hybrid DFT (HSE06) run on GeSi5C2 (space group Amm2), at 4.5 GPa finished: wavenumber of the lowest-lying optical phonon at the Brillouin zone centre (negative if imaginary) = 77.27 1/cm
hybrid DFT (HSE06) run on AlB2-type vanadium diboride (space group P6/mmm, #191), +3% shear deformation between [0001] and [11̄00] finished: wavenumber of the lowest-lying optical phonon at the Brillouin zone centre (negative if imaginary) = 462.4 1/cm
DFT-PBEsol run on Ta₂GaC MAX phase (space group P6₃/mmc, #194), under uniaxial strain of -1.2% in the [11̄00] direction finished: wavenumber of the lowest-lying optical phonon at the Brillouin zone centre (negative if imaginary) = 62.90 1/cm
hybrid DFT (HSE06) run on Co2AuCu (space group P4/mmm) finished: wavenumber of the lowest-lying optical phonon at the Brillouin zone centre (negative if imaginary) = 109.6 1/cm
DFT-PBEsol run on CsCl-type LiPd (space group Pm-3m), +2% biaxial strain in the (111) plane finished: wavenumber of the lowest-lying optical phonon at the Brillouin zone centre (negative if imaginary) = 365.7 1/cm
HISS run on Sc2IrPd (space group P4/mmm) finished: wavenumber of the lowest-lying optical phonon at the Brillouin zone centre (negative if imaginary) = 95.30 1/cm
hybrid DFT (HSE06) run on Nb₅Ru (space group P4/mmm, #123) finished: wavenumber of the lowest-lying optical phonon at the Brillouin zone centre (negative if imaginary) = 84.38 1/cm
DFT-PBEsol run on Na₂TaBiO₆ (space group R3, #146), under biaxial strain of -0.8% in the (101̄0) plane finished: wavenumber of the lowest-lying optical phonon at the Brillouin zone centre (negative if imaginary) = 32.56 1/cm, average ε∞ = 5.858, directionally averaged long-wavelength refractive index = 2.420
DFT (r2SCAN) run on Lu₂InSn₃O₆ (space group C2/m, #12), -3% biaxial (010) strain at constant perpendicular cell length finished: wavenumber of the lowest-lying optical phonon at the Brillouin zone centre (negative if imaginary) = 34.52 1/cm
hybrid DFT (HSE06) run on MgAuZn₂ (space group P4/mmm, #123) finished: wavenumber of the lowest-lying optical phonon at the Brillouin zone centre (negative if imaginary) = 80.76 1/cm
DFT-PBEsol run on Pb₃GeSe₄ (space group P4/mmm, #123) finished: wavenumber of the lowest-lying optical phonon at the Brillouin zone centre (negative if imaginary) = -108.8 1/cm
LDA+U run on Rb3VO4 (space group P-43m) finished: wavenumber of the lowest-lying optical phonon at the Brillouin zone centre (negative if imaginary) = 30.32 1/cm
DFT-PBEsol run on K₂Li₂SeTe (space group P4mm, #99), under uniaxial strain of -1.2% in the [110] direction finished: wavenumber of the lowest-lying optical phonon at the Brillouin zone centre (negative if imaginary) = 78.81 1/cm, average ε∞ = 4.397, directionally averaged long-wavelength refractive index = 2.097
MACE-MPA-0 (machine-learned potential) run on CaCrF6 (space group R-3m) finished: wavenumber of the lowest-lying optical phonon at the Brillouin zone centre (negative if imaginary) = -107.6 1/cm
DFT (r2SCAN) run on Ba₂PdO₄ (space group Cmmm, #65) finished: wavenumber of the lowest-lying optical phonon at the Brillouin zone centre (negative if imaginary) = 65.97 1/cm
DFT-PBEsol run on BaCaAg₂Sn₂ (space group Imm2, #44), under biaxial strain of -2.25% in the (100) plane finished: wavenumber of the lowest-lying optical phonon at the Brillouin zone centre (negative if imaginary) = 57.96 1/cm